Computed values

zinc sulfide (P3m1, trigonal) (+3.6% shear strain between [0001] and [1-100]) was studied in DFT (r2SCAN), where its energy relative to the unstrained cell equals 2.399 meV/atom and its shear stress equals 1.089 GPa. IrPdO₄ (Cmmm, orthorhombic) (+2.25% biaxial strain in the (001) plane) was studied in SevenNet-0 (machine-learned potential), where its energy relative to the unstrained cell equals 6.533 meV/atom and its mean in-plane stress, positive in tension equals 4.191 GPa.